formula & case & method & remark & Arrhenius activation energy for reaction from the adsorbed state (250 °C) [eV] & log10 of the rate constant from the adsorbed state in s⁻¹ at 250 °C & log10(k$_{rev}$/s⁻¹) at 250 °C & Arrhenius desorption energy E$_{des}$ of the gaseous product, T = 250 °C [eV] & log10 k$_{des}$ (k$_{des}$ in s⁻¹) for the gaseous product at 250 °C & log10 of the reactive sticking coefficient at 250 °C \\
\hline
amorphous SiO$_{2}$ with 4.1 OH per 100 Å² of surface & reaction O-H* + InMe3 → O-InMe2* + CH4 (InMe3 = trimethylindium) at a full inhibitor layer of (dimethylamino)trimethylsilane (bound by SiMe3(NMe2) + H* → SiC3H9* + C2H7N; 2.8 per nm²), less one molecule per cell,, at a gas pressure of 10 Pa, in a 1.45 nm² simulation cell & transition-state theory on optB88-vdW//r2SCAN+rVV10 & not checked against measurements; one patch of a glass that a learned potential made; the slab has a lower form; with estimated vibrations & 0.71 & 6.3 & -6.6 & 0.20 & 11.3 & -5.7 \\